Calculated properties

Compound  Symmetry  Method  Result
C4H4CoN2O10V4  P2_1/m  r2SCAN+rVV10  mean Bader atomic volume of cobalt 8.4 Å3; mean Bader atomic volume of vanadium 7.6 Å3; mean Bader atomic volume of carbon 9.7 Å3; mean Bader atomic volume of oxygen 15.4 Å3; mean Bader atomic volume of nitrogen 12.6 Å3; mean Bader atomic volume of hydrogen 5.2 Å3
LaAu3Ga3  Pmmn  DFT (r2SCAN)  mean Bader atomic volume of lanthanum 21.8 Å3; mean Bader atomic volume of gold 23.6 Å3; mean Bader atomic volume of gallium 15.1 Å3
CaMn4O8  R-3m  r2SCAN+U  mean Bader atomic volume of calcium 13.3 Å3; mean Bader atomic volume of manganese 7.5 Å3; mean Bader atomic volume of oxygen 14.6 Å3
KBa2Cr2F11  I4/mmm  r2SCAN+U  mean Bader atomic volume of potassium 22.9 Å3; mean Bader atomic volume of barium 22.4 Å3; mean Bader atomic volume of chromium 7.4 Å3; mean Bader atomic volume of fluorine 15.0 Å3